| compound | case | method | remark | result |
|---|---|---|---|---|
| the reaction Mo(CO)2* → Mo(CO)* + CO* on Mo(110) precovered with 10.7 N per nm² | 1.12 nm² cell | harmonic transition-state theory on rev-vdW-DF2 | this method missed its lab check on clean surfaces' barriers; the surface itself rearranges; the layer has a lower arrangement that the search missed; the barrier may be too high, as the path starts above the reactants' lowest state; the layer rearranges into a higher form than its reference, and a lower one may exist | log10 of the forward rate constant in s⁻¹ (200 °C) -4.4; log10 of the forward rate constant in s⁻¹ (300 °C) -1.4; log10 of the forward rate constant in s⁻¹ (400 °C) 0.6; log10 of the backward rate constant in s⁻¹ (300 °C, per site at unit coverages) -6.2 |
| reaction Ru(EtCp)* + O* → Ru(cyclo[C(CHCH3)CHCHCHCH])* + OH* on Ru(10-11) | - | harmonic transition-state theory on rev-vdW-DF2 | this method missed its lab check on barriers; the barrier may be too low, as DFT didn't follow the whole path | log10 of the forward rate constant in s⁻¹ (200 °C, per site at unit coverages) -1.3; log10 of the forward rate constant in s⁻¹ (300 °C, per site at unit coverages) 1.2; log10 of the forward rate constant in s⁻¹ (400 °C, per site at unit coverages) 3.0; log10 of the backward rate constant in s⁻¹ (300 °C, per site at unit coverages) 2.2 |
| reaction Ir(MeCp)(cod)* + O* → Ir(cyclo[CCH2CH2CHCHCH2CH2CH])(MeCp)* + OH* on Ir(211) | cod: 1,5-cyclooctadiene | harmonic transition-state theory on optB88-vdW//rev-vdW-DF2 | the same calculation in rev-vdW-DF2 missed its lab check on barriers | log10 of the forward rate constant in s⁻¹ (200 °C, per site at unit coverages) -5.0; log10 of the forward rate constant in s⁻¹ (300 °C, per site at unit coverages) -2.0; log10 of the forward rate constant in s⁻¹ (400 °C, per site at unit coverages) 0.1; log10 of the backward rate constant in s⁻¹ (300 °C, per site at unit coverages) -11.9 |